Calculated properties

DFT-r2SCAN gives BeGa₂N₄Si (space group No. 82) a volume of 9.7 Å³ per atom.